compound & case & functional & remark & result \\
\hline
the gas-phase dissociative ionization e⁻ + BMeBr2 → BMeBr + Br⁺ + 2 e⁻ & - & PBE0-D3(BJ)//ωB97X-D3(BJ) & not checked against measurements & 0 K thermochemical threshold energy 16.10 eV \\
a-Si$_{3}$N$_{4}$ with 4.3 NH$_{2}$/nm² and 4.3 NH/nm² & reaction N-H* + Ru(EtCp)(dmpd) → N-Ru(dmpd)* + EtCpH (Ru(EtCp)(dmpd) = (2,4-dimethylpentadienyl)(ethylcyclopentadienyl)ruthenium) at a full inhibitor layer of acetylacetone (enol) (bound by Hacac + NH2* → C5H7O2* + NH3; 3.4 per nm²), A = 1.16 nm², P = 10 Pa & transition-state theory on HSE06-D3(BJ)//r2SCAN+rVV10 & not checked against measurements; from a constrained structure, not a true saddle; its edge-sharing tetrahedra may be unusually reactive; one patch of a glass that a learned potential made; the final products' energy is unknown; the slab has a lower form; with estimated vibrations & log10 of the net turnover frequency in s⁻¹ at 150 °C, neglecting competing reactions -112.6; log10 of the net turnover frequency in s⁻¹ at 250 °C, neglecting competing reactions -91.6; log10 of the net turnover frequency in s⁻¹ at 350 °C, neglecting competing reactions -77.3 \\
gas-phase reaction MoO2Br2 + cyclo[OSiH2OSiH2] → MoO2(OSiH2OSiH2Br)Br & second reactant: a molecular model of a siloxane ring of two Si; surface modeled: silica & transition-state theory with Eckart tunneling on ωB97M-V//ωB97X-D3(BJ) & not checked against measurements; overstated, as the saddle lies below the reactants & log10 of the per-collision reaction probability at 100 °C in the high-pressure limit -5.0; log10 of the per-collision reaction probability at 200 °C in the high-pressure limit -5.1; log10 of the per-collision reaction probability at 300 °C in the high-pressure limit -5.1; log10 of the per-collision reaction probability at 400 °C in the high-pressure limit -5.2 \\
rhombohedral (R3m) InGaZnO$_{4}$ in which 6.25% of the Zn is replaced by Ti ([Ti] = 7.7×10²⁰ cm⁻³) & crystalline, Ga and Zn in distinct layers, ordered neutral dopants, lattice constants fixed at pristine r2SCAN values, SOC neglected & TASK on r2SCAN geometries & not checked against measurements & mean energy of the lowest Ti d level in the conduction band (above the valence band edge) 4.12 eV; bottom of the lowest Ti d level in the conduction band (above the valence band edge) 4.09 eV; top of the lowest Ti d level in the conduction band (above the valence band edge) 4.15 eV; filling of the lowest Ti d level in the conduction band 5 %; share on Ti of the lowest Ti d level in the conduction band 74 % \\
free-standing (010) slab of monoclinic (P21/c) HfO$_{2}$ with 6 cation layers & H$_{2}$O coverage of 3 per 26 Å² on each side & PBEsol on r2SCAN+rVV10 geometries & not checked against measurements & E$_{form}$ from bulk monoclinic P21/c and free molecular H$_{2}$O at 0 K -176.6 meV per cation \\
Hf$_{0.5}$Zr$_{0.5}$O$_{2}$ in the tetragonal P42/nmc structure with Nd replacing 12.5% of the cations, charge-balanced by vacancies on 3.12% of the O sites & zero pressure, one Hf$_{14}$Zr$_{14}$Nd$_{4}$O$_{62}$ SQS & r2SCAN+rVV10 & the tetragonal cell is distorted, and is tetragonal only on average & Z*(Nd), mean 4.16 e; Z*(Hf), mean 5.23 e; Z*(Zr), mean 5.38 e; Z*(O), mean -2.66 e \\
gaseous RuHCl2 & - & ωB97M-V//PBE0-D3(BJ) & - & E$_{BS}$(M$_{S}$ = 1/2) − E(S = 3/2) 57.8 kJ/mol \\
germanium (100) surface in the 2×1 reconstruction with one hydrogen atom at each end of every dimer & etch step (*Ge)2(*GeH)GeH + H2O(g) → (*Ge)2(*GeH)Ge(OH) + H2(g) (H2O replacing H), lateral cell size: 1.28 nm² & rev-vdW-DF2//r2SCAN+rVV10 & r2SCAN+rVV10 missed its lab check on barriers & ΔE‡ relative to the adsorbed reactants 1.73 eV; E$_{TS}$ (relative to separated reactants) 1.49 eV; E(TS) − E(adsorbed products) 1.60 eV; overall barrier height (greatest energy of any state above any preceding one, desorption steps included) 1.73 eV \\